Within GAM, TeSe2 (C2, no. 5) (under biaxial strain of -2.25% in the (010) plane) is found to have a calculated Eg^dir of 0.876 eV.
AuRbKBr3I (Pm, no. 6) was studied in PBEsol, where its compression modulus equals 12 GPa.
Within SevenNet-0 (machine-learned potential), Ru4VZr3 (Im-3m, no. 229) is found to have a shear sound speed (polycrystalline) of 1.942 km/s and a Debye temperature derived from elastic moduli of 256.3 K.
Within PET-OMat-S+D3(BJ) (machine-learned potential), Mg2HgZn5Te8 (P3m1) (remark: without LO-TO splitting) is found to have a top zone-centre optical mode of 290 cm^-1.
Within HSE06, Be4HgSTe4 (R3m, no. 160) is found to have a cell volume per atom of 22.9 Å^3/atom.
Within PET-OMAD-S (machine-learned potential), Hf2W3 (R-3m) (remark: without LO-TO splitting) is found to have a top zone-centre optical mode of 182 cm^-1.
Co4Ni (I4/m, no. 87) was studied in BEEF-vdW, where its cell volume per atom equals 11.0 Å^3/atom.
MnTa2Ti2 (Fmmm, no. 69) was studied in PBEsol, where its mass per unit volume equals 10.94 g/cc, its mean NN distance equals 2.658 Å and its average distance between Ta and its 14 nearest neighbours equals 3.067 Å.
MgV2O6 (C2/m) (-0.8% biaxial strain in the (001) plane) was studied in PBEsol, where its n_avg (long-wavelength limit, mean over directions) equals 2.030.
half-Heusler SnPtZr (uniaxial [001] strain of +1.5%) was studied in BEEF-vdW, where its calculated band gap equals 0.89 eV.
Hg3SnMg2Se3Te3 (Cm, no. 8) was studied in HSE06, where its cell volume per atom equals 32.1 Å^3/atom.
Ta2MoSi6 (C222) was studied in r2SCAN, where its mass per unit volume equals 8.224 g/cc, its mean NN distance equals 2.549 Å, its a-axis lattice constant equals 4.701 Å, its cell parameter along the b axis equals 8.244 Å, its c equals 6.527 Å and its average distance from the Mo site to its 10 nearest neighbors equals 2.663 Å.
Within PBEsol, Mn2Fe3 (Fmmm) (at 3 GPa) is found to have a lowest Γ-point phonon frequency excluding acoustic modes (imaginary reported as negative) of -124.5 cm^-1.
GaAg3 (Pm-3m, no. 221) was studied in PBEsol, where its density of states within about 0.2 eV of the Fermi energy equals 0.321 states/eV per atom, its average band velocity magnitude at EF equals 11.03 10⁵ m/s, its ħω_p (directional average) equals 8.259 eV and its (ρλ)_avg over directions equals 8.528 10⁻¹⁶ Ω m².
Within TASK, InAl2NP2 (I-4m2) (-4.5% uniaxial strain along [001], other dimensions held) is found to have a calculated band gap of 1.43 eV.
Within vdW-DF3-opt1, TaW2Ge6 (C222) is found to have an E_form of -0.01 eV atom⁻¹.
RhCoScSi2 (I-4m2, no. 119) was studied in r2SCAN-L, where its cell volume per atom equals 14.5 Å^3/atom.
Within HSE06, V2YLaO8 (I-4, no. 82) is found to have a mass per unit volume of 5.042 g/cc, a mean NN distance of 1.828 Å, an a-axis lattice constant of 5.101 Å, a c of 11.58 Å, an average distance between Y and its 8 nearest neighbours of 2.405 Å and an average distance between La and its 8 nearest neighbours of 2.492 Å.
Ru3FeSi4 (Im-3m, no. 229) was studied in LDA, where its E_form equals -0.65 eV atom⁻¹.
cadmium cyanamide (R-3m, no. 166) was studied in HISS, where its calculated Eg^dir equals 4.336 eV.
Within LDA, L12 Rh3Ta (Pm-3m, no. 221) (uniaxial [110] strain of -1.2%) is found to have a lowest Γ-point phonon frequency excluding acoustic modes (imaginary reported as negative) of 132.2 cm^-1.
Within PBEsol, NiPtAl4 (Cmmm, no. 65) is found to have a mass per unit volume of 7.101 g/cc, a mean NN distance of 2.590 Å, an a-axis lattice constant of 3.940 Å, a cell parameter along the b axis of 10.96 Å, a c of 3.918 Å and an average distance from the Al site to its 12 nearest neighbors of 2.747 Å.
gallium telluride (R-3m, no. 166) (uniaxial [11-20] strain of -0.75%) was studied in r2SCAN+D3(BJ), where its c equals 25.33 Å, its mass per unit volume equals 5.404 g/cc, its mean NN distance equals 2.538 Å, its distance from tellurium to the closest atom in its first coordination shell equals 2.661 Å, its maximum distance from Te to its first-shell neighbors equals 2.667 Å and its average transverse strain equals 0.153 %. When unstrained GaTe (monoclinic, C2/m) is measured, the density is 5.44 g/cm³.
Al7Ru (P2/m, no. 10) was studied in SCAN, where its cell volume per atom equals 15.1 Å^3/atom.